DFT results

| Formula | Space group | System | Method | Remark | Formation enthalpy [eV] |
|---|---|---|---|---|---|
| AuNaGe | Imm2, no. 44 | neutral gold vacancy (VAu), 24-atom cell, from the pure elements | r2SCAN | - | 1.33 |
| Al2NP | Pmn21 | neutral P-on-Al antisite (4-fold site), 32-atom cell, from the pure elements | LDA | doubtful: it includes the strain energy of another functional's geometry | 1.88 |